H2O* + F* → HF* + OH* on Mo(111) / rev-vdW-DF2 (remark: this method missed its lab check; a lower minimum lies just before the saddle) / activation barrier from the separately adsorbed reactants: 0.55 eV